## CrB-type ScSi, (010) surface plane
RPBE results
remark: on (010), next to Sc and Si
dissociative adsorption barrier of gas-phase N2 (RPBE): 0.84 eV
RPBE energy barrier for N2 dissociation from the molecularly adsorbed state: 1.17 eV
DFT-RPBE transition state energy for dissociative chemisorption of N2: 0.84 eV
RPBE energy of N2 fragments coadsorbed on neighboring sites: -1.30 eV

## Ti2Ge in P-62m, (11-21) surface plane
BEEF-vdW, on RPBE's structures results
adsorption energy ΔE_O calculated with the BEEF-vdW functional: -3.65 eV

## Hf3ZrO in R3, (11-26) surface
r²SCAN results
surface energy: 1.94 J m-2

## antiperovskite Ni3CdC
r²SCAN results
computed electronic band gap: 0.00 eV
observed: band gap = 0 eV (cubic anti-perovskite, a metal, no gap)

## Ta8Ir in I4/mmm
r²SCAN results
K0: 222 GPa

## NaCdGeAs2 in P-1
r²SCAN results
ε_elec from r2SCAN: 10.11

## Cr5O12 in Pbcn
r2SCAN+U results
Wulff shape elongation: 1.27
equilibrium crystal shape (ECS) flatness: 1.04
relative area of the most exposed facet family in the Wulff construction: 23 %
Wulff-shape surface energy Σγ_hkl A_hkl/ΣA_hkl: 0.76 J m-2
5 nm particle formation energy: -1.753 eV per atom
ECS sphericity: 0.93

## Ti3O5 in C2/m, (110) surface
r²SCAN results
work function: 3.88 eV